C$_{6}$H$_{9}$NO$_{6}$ in Cc / r²SCAN+rVV10 / electron effective mass m* 4.00 m0